{"compound": "MoOF3", "space_group": "Imm2", "system": "(100) surface", "method": "r²SCAN+rVV10", "electron affinity (semilocal DFT) [eV]": 5.94, "E_vac − E_VBM (semilocal DFT) [eV]": 7.17}
{"compound": "Tb4Pt3Zn", "space_group": "Pmm2, #25", "method": "r2SCAN", "remark": "4f moments left out", "magnetization M [μB/atom]": 0.00}
{"compound": "Ca3Co2Sn7", "space_group": "Cmmm", "method": "r2SCAN", "remark": "the magnetic order is undecided", "magnetization M [μB/atom]": 0.00}
{"compound": "beta-vanadium pentoxide", "system": "Sn(V)", "method": "r²SCAN+rVV10, against HSE06's band edges", "donor depth below E_c [eV]": 1.98, "defect acceptor level above the valence band edge [eV]": 0.97, "deepest defect level measured from the nearest band edge [eV]": 0.97, "defect-related photoluminescence (PL) peak energy [eV]": 1.09, "classical barrier for nonradiative carrier capture [eV]": 0.35}
{"compound": "In26AsN27", "space_group": "F-43m, #216", "method": "r²SCANh", "average volume per atom [Å^3/atom]": 15.4}
{"compound": "zinc germanate", "space_group": "Pnma, #62", "method": "DD-RSH-CAM with spin-orbit coupling", "theoretical energy gap [eV]": 6.12, "experiment": "Zn2GeO4 (R-3): band gap = 4.9 eV (300 K)"}
{"compound": "cesium calcium bromide", "space_group": "Pnma, #62", "method": "r²SCAN+rVV10", "average volume per atom [Å^3/atom]": 35.0}
{"compound": "pyrite-type zinc diselenide", "space_group": "Pa-3, #205", "system": "(100) slab, slab: large", "method": "the study of adsorption in HSE06 (starting from r²SCAN's structures)", "energy of adsorption of CO from the Heyd–Scuseria–Ernzerhof (HSE06) functional [eV]": -0.07}
{"compound": "K2PtC2", "space_group": "P-3m1", "method": "r²SCAN+rVV10", "magnetization M [μB/atom]": 0.00}
{"compound": "CrOF", "space_group": "Pmmn, #59", "system": "scheme: MBD-FI, parts: layers", "method": "HSE06+TS (on r²SCAN+U+rVV10's structures)", "exfoliation energy from HSE06 with the Tkatchenko–Scheffler correction [meV Å⁻²]": 40.22}
{"compound": "ScCo3Si2", "space_group": "P6/mmm", "system": "(20-21) surface, no spin", "method": "r2SCAN", "surface energy γ [J/m²]": 2.30}
{"compound": "Fe15Ir", "space_group": "Pm-3m, #221", "system": "F(i)", "method": "r2SCAN", "remark": "with a doubt in its output", "E_b of one added F atom [eV]": 0.31}
{"compound": "AuSn2P", "space_group": "R-3m, #166", "system": "(10-14) slab", "method": "r2SCAN", "surface energy γ [J/m²]": 0.41}
{"compound": "Ga4AsP3", "space_group": "Amm2, #38", "system": "(010) slab", "method": "r²SCAN+rVV10", "surface energy γ [J/m²]": 1.00}
{"compound": "Co2GaPb", "space_group": "Fm-3m, #225", "method": "r2SCAN", "theoretical density [g/cc]": 11.35, "energy above the convex hull of competing phases [meV per atom]": 478, "cohesive energy (E_coh) [eV per atom]": 3.39, "density of states at the Fermi energy [per eV per atom]": 0.37}
{"compound": "MAX-phase niobium gallium carbide", "system": "face: (0 0 1)", "method": "r2SCAN", "γ_(001) for the most stable termination [J/m²]": 1.93, "(001) work function for the energetically most favorable termination [eV]": 4.39}